DFT results

| Compound | Case | Method | Density of electronic states g(E) within roughly 0.2 eV on either side of the Fermi level [states/eV per atom] | Energy difference ΔE with respect to the unstrained lattice [meV per atom] | σ$_{uniaxial}$ (tensile > 0) [GPa] |
|---|---|---|---|---|---|
| inverse perovskite Sc$_{3}$InN | -3.6% [110] uniaxial strain, lateral dimensions fixed | GGA-PBEsol | 0.438 | 17.54 | -9.510 |